At the HSEsol level, a neutral Ca-on-Ba antisite defect in BaCaZnS$_{3}$ (barium calcium zinc sulfide) (space group Cmcm) (periodic cell with 36 atoms) shows a theoretical max. energy gap near E$_{F}$ of 3.052 eV and a theoretical energy gap between occupied and unoccupied states of 3.052 eV.
According to DFT-LDA, ordered Sc$_{0.4}$Ga$_{0.4}$Al$_{0.2}$N (space group C2/m) has a theoretical max. energy gap near E$_{F}$ of 1.436 eV and a theoretical energy gap between occupied and unoccupied states of 1.436 eV.